Calculated properties

bare W(110), reaction [C6H6N]* + AlCl3 → Cl* + [C6H6N]AlCl2* at a full inhibitor layer of aniline (bound by aniline → C6H6N* + ½ H2; 2.7 per nm²), 1.48 nm² cell
functional: r²SCAN+rVV10
remark: not checked against measurements
transition-state energy (relative to the separated reactants): -0.59 eV
activation barrier (from the adsorbed state): 1.28 eV
reaction energy (from the separated reactants to the adsorbed products): -1.59 eV

(2×1) oxygen-covered Mo(110) surface (½ ML in threefold sites), reaction MoO2Cl2 → MoO2Cl* + Cl*, 1.12 nm² cell
functional: optB88-vdW//r²SCAN+rVV10
remark: r2SCAN+rVV10 missed its lab check on barriers; a bond of the adsorbed molecule is much longer than in the gas; a lower path may exist; its electronic state is in doubt; other bonds change too; the path was followed in a higher electronic state
activation barrier (from the adsorbed state): 0.37 eV

bare Cu(111), reaction [C3H7O]* + Hf(NMe2)4 → NMe2* + [C3H7O]Hf(NMe2)3 (Hf(NMe2)4 = tetrakis(dimethylamido)hafnium) at a full inhibitor layer of isopropanol (bound by iPrOH → C3H7O* + ½ H2; 3.4 per nm²), less one molecule per cell,, 1.48 nm² cell
functional: r²SCAN+rVV10
remark: not checked against measurements; from a constrained structure, not a true saddle; the products lie above the transition state; the top may be a constrained point on the way into the layer
transition-state energy (relative to the separated reactants): -0.12 eV

clean (0001) surface of ruthenium, reaction Ru(tmm)(CO)3 → Ru(tmm)(CO)2* + CO* (Ru(tmm)(CO)3 = tricarbonyl(trimethylenemethane)ruthenium) at a full inhibitor layer of FC6H4NH2 (bound by FC6H4NH2 → C6H5NF* + ½ H2; 2.5 per nm²), 1.57 nm² cell
functional: rev-vdW-DF2//r²SCAN+rVV10
remark: not checked against measurements; the inhibitors move aside, over an unknown barrier
reaction energy (from the separated reactants to the adsorbed products): -0.96 eV